Q: What does r2SCAN+rVV10 give for orthorhombic BiSrCs (space group Pnma)?
A: The elastic shear modulus is 10 GPa and the tensile modulus is 26 GPa.

Q: What does DFT (LDA) give for full-Heusler AlAu2Sc?
A: The V/N is 17 Å³/atom.